First-principles data

When H at an interstitial site adjacent to a W dopant on a Hf site in m-HfO₂ (charge 0, spin 1/2, about C1 symmetry, nucleus: W with 1 H at 1.64 Å and 7 O at 2.01 to 2.23 Å, part of the defect and with the most spin) is calculated with PBEsol on HSE06 geometries (remark: transition-metal guests' couplings missed their lab check; the orbital term is left out, and may be large; the isotropic part lacks core polarization), the b(¹⁸³W) (hyperfine tensor with A∥ = a + 2b) is -31.6 MHz.
We ran HSE06 on a W dopant on a Hf site adjacent to a C dopant on an O site in HfZrO₄ [Pc] (polar orthorhombic phase, Hf and Zr in alternate (001) planes, charge -1, spin 1/2, on the O site with 1 Hf and 2 Zr at a mean 2.11 Å, about C1 symmetry, nucleus: W with 1 C at 1.79 Å and 5 O at 2.02 to 2.35 Å, part of the defect and with the most spin) (remark: transition-metal guests' couplings missed their lab check; the orbital term is left out, and may be large; the isotropic part lacks core polarization; in a test radical the isotropic part was over 25% off the all-electron value) and found that its b(¹⁸³W) (hyperfine tensor with A∥ = a + 2b) is -29.0 MHz.